Zn3HgTe4 in P-43m, P-42m order | DFT-PBEsol | energy relative to the P-43m order 0.000 meV/atom
ordered Al0.75In0.25P in #38, ordered Imm2 structure | GFN1-xTB (tight binding) | energy relative to the P-43m order 3.861 meV/atom